Calculated properties

WP in P6₃/mmc was studied in DFT (LDA) (remark: doubtful: it includes the strain energy of another functional's geometry), where its energy relative to the Pnma structure equals 729.0 meV/atom. Ni2Ge in P4/nmm was studied in AM05 (remark: doubtful: it includes the strain energy of another functional's geometry), where its energy relative to the Pnma structure equals 63.11 meV/atom.